Calculations on a freestanding sheet of HfSSe with r²SCAN yield an electron affinity of 5.13 eV.
Calculations on diamond cubic Si with LDA yield a calculated smallest direct gap of 2.522 eV. In experiments on Si (Fd-3m), the smallest direct gap is 3.4 eV (300 K).